TiN/o-ZrO$_2$/TiN stack in short circuit ((001)-oriented Pca2_1 film, Ti-terminated (111) electrodes), 8 cation planes thick, rock-salt TiN strained to fit the film, abrupt single-domain model, polarization counted from cubic fluorite, with 1/2 N added for each outermost cation at its top interface, at the bottom electrode by RPBE on r²SCAN+rVV10 geometries (remark: the same calculation in r2SCAN+rVV10 missed its lab check; a band edge is near the Fermi level in r2SCAN+rVV10, so carriers may spill into the film; electrons in the film probably pin an interface's barrier; includes any change in the interface's bonding) → change in electron Schottky barrier height on polarization reversal (P away from minus toward the electrode) 0.59 eV